At the PBEsol level, a film with its surfaces parallel to the (110) planes of cupric selenide (CuSe) (about 8 Å thick) shows a unit cell dimension a of 3.819 angstrom, a b of 5.400 angstrom, a mean distance to the closest neighbouring atom of 2.288 angstrom and a geometric thickness (center to center of the outermost atoms) of 6.126 angstrom.
According to PBE, Zr-site La (La_Zr) (site 1 of 2) in TiZr2SiO8 (I-4m2, No. 119) (1 in 6) has a unit cell dimension a of 6.868 angstrom, a unit cell dimension c of 6.277 angstrom, an avg. dopant–NN distance (8 neighbors) of 2.416 angstrom and a change in average atomic volume of 3.810 %.
At the PBEsol level, Ge-site N (N_Ge) in ordered Mg2Sn0.5Ge0.5 (P4/mmm, No. 123) (1 in 4) shows a unit cell dimension a of 4.621 angstrom, a unit cell dimension c of 6.514 angstrom, an avg. dopant–NN distance (8 neighbors) of 2.894 angstrom and a change in average atomic volume of -0.997 %.
According to PBEsol, a nanosheet of HfSeS has a unit cell dimension a of 6.309 angstrom, a b of 10.97 angstrom, a mean distance to the closest neighbouring atom of 2.565 angstrom, a geometric thickness (center to center of the outermost atoms) of 3.205 angstrom and a mean bond length at the Se site for 3-fold coordination of 2.659 angstrom.